| Formula | Space group | Functional | Onset of opposite-spin states below the top of the valence band [eV] | E<sub>CBM</sub>(opposite spin) − E<sub>CBM</sub> [eV] |
|---|---|---|---|---|
| Li<sub>3</sub>AmBr<sub>6</sub> | No. 5 | r2SCAN+rVV10 | 0.98 | 2.64 |
| Na<sub>2</sub>TiF<sub>5</sub> | No. 14 | r2SCAN+U | 4.24 | 0.63 |
| Eu<sub>3</sub>Zn<sub>2</sub>Sb<sub>3</sub>O<sub>14</sub> | No. 166 | DFT (r2SCAN) | 0.30 | 2.33 |
| SrMo<sub>2</sub>(PO<sub>4</sub>)<sub>3</sub> | No. 2 | r2SCAN+U | 0.18 | 1.13 |
| Cu<sub>3</sub>Mo<sub>4</sub>O<sub>12</sub> | No. 148 | r2SCAN+U | 0.51 | 0.83 |
| EuClF | No. 129 | DFT (r2SCAN) | 4.95 | 0.32 |
| Ce(SO<sub>4</sub>)(OH) | No. 14 | r2SCAN+U | 2.43 | 0.75 |
| MnFe<sub>3</sub>Nb<sub>8</sub>O<sub>24</sub> | No. 1 | r2SCAN+U | 1.23 | 0.11 |
| ZnNiFe<sub>4</sub>O<sub>8</sub> | No. 160 | r2SCAN+U | 0.60 | 0.47 |
| Cs<sub>2</sub>HgNbCl<sub>6</sub> | No. 12 | r2SCAN+rVV10 | 1.37 | 0.42 |
| K2NaIrO4 | I-4 | DFT (r2SCAN) | 0.90 | 0.46 |
| NiHfAsO<sub>6</sub> | No. 102 | r2SCAN+U | 0.06 | 2.23 |